First-principles data

| crystal | space group | case | theory | remark | result |
|---|---|---|---|---|---|
| BaZn2AsSb | P4/nmm | - | r2SCAN+SOC | - | calculated energy band gap 0.0 eV |
| Ag2MnF6 | C2/m | - | PBE0 | - | calculated largest energy gap near the Fermi level 3.473 eV; calculated gap between the highest occupied and lowest unoccupied levels 3.473 eV; maximum site-projected spin moment 2.738 μ_B |
| ordered Ga0.5In0.5As | Pmc2_1 | (110) surface plane, slab thickness = 10.7 Å | LAK | - | E_vac − E_CBM 3.9 eV |
| ordered MoS0.75Se0.5Te0.75 | Pm | neutral missing Mo atom (VMo) (next to 4 S and 2 Te), 24-atom cell, chemical potentials of the pure elements | DFT-HSE06 | doubtful: it includes the strain energy of another functional's geometry | formation energy 5.4 eV |
| ScAgGa | Immm | (100) surface plane, slab thickness = 8.9 Å | SevenNet-0 (machine-learned potential) | - | specific surface energy 1.1 J/m2 |
| La2S3 | C2/m | (010) surface, 18.9 Å film | DFT-r2SCAN | - | specific surface energy 0.4 J/m2 |
| A15 V3Au | - | Pd dopant on an Au site (Pd_Au), substitution level 1/8 | DFT-r2SCAN | - | energy of substitution -0.8 eV |
| Rh5Sn | C2/m | (010) surface, 7.8 Å film | DFT (LDA) | - | E_vac − EF 5.3 eV |
| YScInAl | F-43m | (110) surface, 5.0 Å film | DFT-HSE06 | - | electronic DOS in a window of about ±0.2 eV centered on the Fermi energy 0.709 states/eV per atom |
| Na2MgSnSe4 | I-4 | - | DFT-PBEsol | - | atomic volume 29 Å³ per atom |
| W2RuNi | I4/mmm | (100) surface plane, slab thickness = 7.6 Å | MACE-MPA-0 (machine-learned potential) | - | specific surface energy 3.1 J/m2 |
| MgVO3 | Cmcm | (010) surface, 10.1 Å film | HSE12s | - | E_vac − E_CBM 3.0 eV |
| Ba2BiNbO6 | I4/m | neutral missing O atom (VO) (4-fold site), 40-atom cell, chemical potentials of the pure elements | TM | doubtful: it includes the strain energy of another functional's geometry | formation energy 4.2 eV |
| MgPd7Sb2As2 | C2/m | - | DFT-PBEsol | doubtful: it relaxed to a cell whose proportions differ from the given one's by over 8% | C33 182.1 GPa; C44 23.66 GPa; VRH Poisson's ratio 0.362; longitudinal acoustic velocity (polycrystalline average) 4.315 km s⁻¹; polycrystalline shear wave velocity 2.004 km s⁻¹; elastic Debye temperature θD 253.4 K |
| SrCo4Ge6 | - | (001)-oriented slab, ~8 Å thick, indexed on the ordered crystal's axes, outermost Ge replaced by Si | DFT-HSE06 | - | VBM depth below vacuum 4.5 eV |
| Ta2Si | Pnma | Ti substituting for Ta (10-fold site), 1 in 16 | DFT-PBEsol | - | energy of substitution -0.5 eV |